silver pyrosulfate [No. 2], (100) surface plane, O termination above O, O and 2 Ag by DFT (r2SCAN) -> surface energy 0.2 J/m²
HgIn [No. 166], (01-12) surface plane, HgIn termination above HgIn by DFT (r2SCAN) -> surface energy 0.3 J/m²
B3Cd4O10Y [No. 8], (010) surface plane, O termination above B by DFT (r2SCAN) -> surface energy 1.3 J/m²
GaLaN [No. 166], (0001) surface plane, N termination above La by DFT (r2SCAN) -> surface energy 1.0 J/m²
Ti3AuH3 [Pm-3n], (100) surface, ending in half a plane of TiH over Ti2AuH2 by DFT (r2SCAN) -> surface energy 2.1 J/m²
B2Nb2Ru [No. 128], (100) surface plane, Nb termination above Nb and 2 B by DFT (r2SCAN) -> surface energy 3.2 J/m²
Sc6IrSb2 [P-62m], (10-10) surface, ending in Sc over Sb by DFT (r2SCAN) -> surface energy 1.0 J/m²
La3N5Nb2Se2 [No. 139], (110) surface plane, half a layer of N termination above La3Nb2NSe2 by DFT (r2SCAN) -> surface energy 0.9 J/m²
Mn2VO3(PO4) [Cm], (010) surface, ending in Mn over O by r2SCAN+U -> surface energy 0.8 J/m²
BLaNNi [No. 129], (100) surface plane, BLaNNi termination above BLaNNi by DFT (r2SCAN) -> surface energy 1.6 J/m²
BaPtSi [No. 198], (100) surface plane, Pt termination above Ba by DFT (r2SCAN) -> surface energy 1.1 J/m²
Sr2Pt3In4 [P-62m], (10-10) surface, ending in PtIn over Sr by DFT (r2SCAN) -> surface energy 0.9 J/m²
AuInSe2 [I-42m], (001) surface, ending in Au over 2 Se by r2SCAN+rVV10 -> surface energy 0.2 J/m²
half-Heusler TaCoSn [F-43m], (100) surface, ending in half a plane of Co over TaSn by DFT (r2SCAN) -> surface energy 2.5 J/m²
BaIn4Ir [No. 51], (001) surface plane, Ba termination above 2 In by DFT (r2SCAN) -> surface energy 0.7 J/m²
Ba3O7Zr2 [No. 139], (112) surface plane, Ba (out of BaO) termination above O (out of BaO) and 2 O by DFT (r2SCAN) -> surface energy 1.4 J/m²
alpha-ZnP2O6 [C2/c], (100) surface, ending in 2 O over P and O by DFT (r2SCAN) -> surface energy 1.0 J/m²
Ba2Cu2Nd2O11Ti2 [No. 123], (112) surface plane, Cu termination above O (out of TiO2), half a layer of Ba2O2, 2 O, TiO (out of TiO2) and Nd2O by DFT (r2SCAN) -> surface energy 1.2 J/m²
Cu2SiSr [No. 166], (0001) surface plane, half a layer of Sr termination above Cu by DFT (r2SCAN) -> surface energy 0.9 J/m²
SnC2O4 [C2/c], (11-1) surface, ending in SnO over O by r2SCAN+rVV10 -> surface energy 0.2 J/m²
Au4Mn [No. 87], (121) surface plane, Au4Mn termination above Au4Mn by DFT (r2SCAN) -> surface energy 1.0 J/m²
aluminum nitride [No. 136], (100) surface plane, AlN termination above AlN by DFT (r2SCAN) -> surface energy 1.7 J/m²
KDy(CO3)2 [C2/c], (11-1) surface, ending in O (out of CO2) over CO (out of CO2) and K by DFT (r2SCAN) -> surface energy 0.6 J/m²
triclinic silver dimolybdate, (010) surface plane, O termination above O and Ag by DFT (r2SCAN) -> surface energy 0.3 J/m²